First-principles data

r2SCAN meta-GGA run on Nb3VS6 [P6_322], (0001) facet finished: specific surface energy = 0.96 J m-2
DFT (PBEsol) run on ScNi [Pm-3m], (110) facet, treated as non-magnetic finished: specific surface energy = 1.48 J m-2